Al(NMe2)3 adsorbed on amorphous SiO2 with 4.1 OH per nm², not dissociated, surface concentration 0.69E14 cm-2 by rev-vdW-DF2//r²SCAN+rVV10 (remark: the same calculation in r2SCAN+rVV10 missed its lab check; one small patch, and a learned potential made the glass; counts from the monomer, though the vapour can be largely dimers; the surface is metastable, as it has a lower form; at best metastable, as a reacted form is lower in r2SCAN+rVV10) => adsorption energy (negative if bound) -1.29 eV
MoO2Cl2 on H-terminated Si(110), all top-layer Si dangling bonds capped by H, not dissociated, surface concentration 0.80E14 cm-2 by rev-vdW-DF2//r²SCAN+rVV10 (remark: not checked against measurements; at best metastable, as a reacted form is lower in r2SCAN+rVV10) => adsorption energy (negative if bound) -0.32 eV